Crystal; Symmetry; System; Functional; Result
Sr2AgO2Br; R-3m; -; WC; volume per atom 23 Å^3/atom
MnCo3; No. 166; (0001) slab, 9.9 Å film; MACE-MPA-0 (machine-learned potential); γ_surf 2.1 J m⁻²